- Mg substituting for Ni at the Σ3 (112)[1-10] symmetric tilt grain boundary in CsCl-type NiAl, substituting for Ni 1.3 Å from the boundary plane, one solute atom per 0.80 nm²: r2SCAN (remark: not checked against measurements) segregation energy from substitutional solution in the NiAl bulk (negative when the solute is bound) -0.47 eV